{"compound": "In2Se", "space_group": "Pnnm, No. 58", "method": "r2SCAN", "calculated band gap [eV]": 0.0}
{"compound": "Cu2ZnGeS3Te", "space_group": "P1", "system": "at 4 GPa", "method": "HSE06", "calculated band gap [eV]": 1.2}
{"compound": "CaSeO3", "space_group": "P21/c, No. 14", "system": "(010)-plane biaxial strain: -0.75%", "method": "LAK", "calculated band gap [eV]": 4.9}
{"compound": "Cd3Dy", "space_group": "I4/mmm", "system": "+2.4% uniaxial strain along [110], other dimensions held", "method": "PBEsol", "calculated band gap [eV]": 0.0}
{"compound": "CrNi6Ge", "space_group": "P4/mmm", "method": "PBEsol+SOC", "calculated band gap [eV]": 0.0}
{"compound": "Cd3BeSeTe3", "space_group": "P3m1", "method": "GW (G0W0@HSE06)", "calculated band gap [eV]": 1.8}
{"compound": "Hf3Zr2In3", "space_group": "Immm, No. 71", "method": "HSE06", "calculated band gap [eV]": 0.0}
{"compound": "Lu2SeO5", "space_group": "Aem2, No. 39", "method": "r2SCANh", "calculated band gap [eV]": 4.2}